DFT results

Mn replacing Si at the (011) twin boundary in C54-phase TiSi2, solute on the silicon site, offset 1.1 Å from the boundary plane, 1.13 nm² of GB area per solute, lattice constants a < b < c by r2SCAN (remark: not checked against measurements) => segregation energy from a substitutional site in bulk TiSi2 (negative if bound) -0.31 eV